compound  space group  system  method  remark  result
Ge3Si3N8  P-6  neutral N vacancy (next to 3 Ge), 28-atom cell, from the pure elements  PBE+D3(BJ)  doubtful: it includes the strain energy of another functional's geometry  formation enthalpy 2.85 eV
MnFeGa2F10  C2/m  -  PBE+U  -  magnetization M 0.64 μB/atom
Sc3Ga2N5  I4/mmm  (110)-oriented surface, 4.4 Å thick film  DFT-PBE  doubtful: it includes the strain energy of another functional's geometry  surface energy σ 0.96 J/m2
titanium monosilicide  -  (100)-oriented slab, approx. thickness 10 Å, Al instead of the outermost Si  DFT-PBE  -  workfunction 3.36 eV
CuPt-type InAlP2  -  Sn_In defect, on 1 of 7 sublattice sites  DFT-PBE  -  ΔE_sub 1.16 eV
FePtSi2  P21  (001)-oriented surface, 9.4 Å thick film  DFT-PBE  doubtful  surface energy σ 1.47 J/m2
HZO  I41/a  (110)-oriented surface, 7.1 Å thick film  TPSS  doubtful: it includes the strain energy of another functional's geometry  surface energy σ 1.06 J/m2
SnGeSe4  P-3m1  Ga_Sn defect, on 1 of 4 sublattice sites  r2SCAN+rVV10  -  N(E) within ~0.4 eV of EF 0.404 states/eV per atom